DFT results

r2SCAN run on orthorhombic CsCoS2 (#63) finished: heat of formation = -0.79 eV/atom
PBE run on orthorhombic EuRh2In (#63) finished: volume per atom = 20.5 Å³ per atom